{"formula": "monoclinic Au-Ag-In compound Au7Ag2In2", "sg": "#12", "case": "(110) face, 12.4 Å thick film", "xc": "BLYP", "remark": "doubtful: it includes the strain energy of another functional's geometry", "surface energy [J/m2]": 0.47}
{"formula": "orthorhombic lithium bismuth antimonide (Li9BiSb2)", "sg": "#71", "case": "(001) face, 6.9 Å thick film", "xc": "PET-MAD-S 1.6 (machine-learned potential)", "surface energy [J/m2]": 0.61}
{"formula": "tetragonal La-Rh-Ni-Ga compound LaRhNiGa2", "sg": "#129", "case": "(100) face, 8.5 Å thick film", "xc": "r2SCAN meta-GGA", "surface energy [J/m2]": 1.42}
{"formula": "triclinic copper niobium oxide (CuNbO3)", "sg": "#2", "case": "(010) face, 9.0 Å thick film", "xc": "r2SCAN meta-GGA", "surface energy [J/m2]": 0.72}
{"formula": "trigonal Mg-In compound Mg7In2", "sg": "#162", "case": "(11-20) face, 11.0 Å thick film", "xc": "HSE06 hybrid DFT", "remark": "doubtful: it includes the strain energy of another functional's geometry", "surface energy [J/m2]": 0.68}
{"formula": "Rb2NaRhCl6", "sg": "P-3m1", "case": "(11-20) surface, 10.4 Å film", "xc": "SG4", "surface energy [J/m2]": 0.13}
{"formula": "tetragonal Ca-Y-Rh compound CaYRh2", "sg": "#123", "case": "(110) face, 4.8 Å thick film", "xc": "HSE06 hybrid DFT", "remark": "doubtful: it includes the strain energy of another functional's geometry", "surface energy [J/m2]": 1.09}
{"formula": "trigonal tantalum carbide (Ta2C)", "sg": "#162", "case": "(11-20) face, 10.7 Å thick film", "xc": "r2SCAN meta-GGA", "surface energy [J/m2]": 3.83}
{"formula": "orthorhombic Sr-Mg-In compound Sr8MgIn2", "sg": "#71", "case": "(001) face, 16.1 Å thick film", "xc": "r2SCAN meta-GGA", "surface energy [J/m2]": 0.45}
{"formula": "Ti4SnBiN2", "sg": "P-6m2", "case": "(11-20) surface, 6.4 Å film", "xc": "AM05", "remark": "doubtful: it includes the strain energy of another functional's geometry", "surface energy [J/m2]": 1.57}
{"formula": "monoclinic Nb-Rh compound NbRh", "sg": "#11", "case": "(010) face, 11.4 Å thick film", "xc": "HSE03", "remark": "doubtful: it includes the strain energy of another functional's geometry", "surface energy [J/m2]": 2.51}
{"formula": "triclinic Pt-Ni compound Pt7Ni4", "sg": "#2", "case": "(100) face, 9.1 Å thick film", "xc": "SevenNet-0 (machine-learned potential)", "surface energy [J/m2]": 1.83}
{"formula": "trigonal PbGeTeO6", "sg": "#149", "case": "(11-20) face, 7.7 Å thick film", "xc": "HSE06 hybrid DFT", "surface energy [J/m2]": 0.94}
{"formula": "hexagonal indium aluminum carbide (InAl2C)", "sg": "#194", "case": "(10-10) face, 10.8 Å thick film", "xc": "DFT (PBEsol)", "surface energy [J/m2]": 1.44}
{"formula": "hexagonal scandium telluride (Sc8Te)", "sg": "#189", "case": "(10-10) face, 14.5 Å thick film", "xc": "HSE06 hybrid DFT", "remark": "doubtful: it includes the strain energy of another functional's geometry", "surface energy [J/m2]": 1.41}
{"formula": "tetragonal Al2CO", "sg": "#122", "case": "(110) face, 9.4 Å thick film", "xc": "HSE06 hybrid DFT", "surface energy [J/m2]": 1.99}
{"formula": "monoclinic cobalt chromium selenide (CoCr2Se4)", "sg": "#12", "case": "(110) face, 6.8 Å thick film", "xc": "r²SCAN+rVV10", "remark": "doubtful: it includes the strain energy of another functional's geometry", "surface energy [J/m2]": 0.94}
{"formula": "hexagonal Zr-Cu compound ZrCu3", "sg": "#194", "case": "(0001) face, 8.4 Å thick film", "xc": "optB88-vdW", "remark": "doubtful: it includes the strain energy of another functional's geometry", "surface energy [J/m2]": 2.03}
{"formula": "trigonal niobium vanadium nitride (Nb3VN4)", "sg": "#156", "case": "(11-20) face, 4.7 Å thick film", "xc": "DFT (PBEsol)", "surface energy [J/m2]": 1.54}
{"formula": "trigonal La3N2S", "sg": "#164", "case": "(11-20) face, 3.8 Å thick film", "xc": "optB88-vdW", "remark": "doubtful: it includes the strain energy of another functional's geometry", "surface energy [J/m2]": 0.99}
{"formula": "rhombohedral ordered Cd0.2Hg0.4Zn0.4Se", "sg": "#160", "case": "(11-20) face, 6.3 Å thick film", "xc": "HSE06 hybrid DFT", "surface energy [J/m2]": 0.25}
{"formula": "trigonal ordered LiBa0.5Ca0.5P", "sg": "#164", "case": "(11-20) face, 4.4 Å thick film", "xc": "r2SCAN meta-GGA", "surface energy [J/m2]": 0.72}
{"formula": "hexagonal Ti-Pt-Ag-Al compound Ti2PtAgAl2", "sg": "#187", "case": "(11-20) face, 6.6 Å thick film", "xc": "r²SCAN+SOC", "remark": "doubtful: it includes the strain energy of another functional's geometry", "surface energy [J/m2]": 1.78}
{"formula": "hexagonal Ba-Pd-Ga compound BaPd2Ga", "sg": "#194", "case": "(11-20) face, 8.8 Å thick film", "xc": "HSEsol", "remark": "doubtful: it includes the strain energy of another functional's geometry", "surface energy [J/m2]": 0.90}
{"formula": "monoclinic barium silver nitride (Ba4Ag2N)", "sg": "#11", "case": "(010) face, 7.7 Å thick film", "xc": "HSE06 hybrid DFT", "remark": "doubtful: it includes the strain energy of another functional's geometry", "surface energy [J/m2]": 0.20}
{"formula": "orthorhombic InTeS", "sg": "#63", "case": "(100) face, 7.8 Å thick film", "xc": "DFT-LDA", "surface energy [J/m2]": 0.69}
{"formula": "hexagonal Mo-Ru-Ni compound Mo3Ru2Ni", "sg": "#187", "case": "(11-20) face, 8.2 Å thick film", "xc": "r2SCAN meta-GGA", "surface energy [J/m2]": 2.67}
{"formula": "orthorhombic copper bismuth oxide (CuBiO3)", "sg": "#62", "case": "(100) face, 6.6 Å thick film", "xc": "DFT (PBEsol)", "surface energy [J/m2]": 0.40}
{"formula": "MnFe3Co", "sg": "Cm", "case": "(010) surface, 3.9 Å film", "xc": "HSE06 hybrid DFT", "remark": "doubtful: it includes the strain energy of another functional's geometry", "surface energy [J/m2]": 1.99}
{"formula": "anatase TiO2", "sg": "#141", "case": "(110) face, 4.0 Å thick film", "xc": "DFT-LDA", "surface energy [J/m2]": 1.88, "observed": "TiO2 (anatase, I41/amd): mean surface energy = 0.74 J/m² (anhydrous surface)"}
{"formula": "orthorhombic Sc-Rh compound Sc3Rh", "sg": "#62", "case": "(110) face, 7.8 Å thick film", "xc": "SG4", "remark": "doubtful: it includes the strain energy of another functional's geometry", "surface energy [J/m2]": 1.51}
{"formula": "orthorhombic ordered Cd0.5Zn0.5O", "sg": "#36", "case": "(010) face, 12.6 Å thick film", "xc": "r2SCAN meta-GGA", "surface energy [J/m2]": 1.25}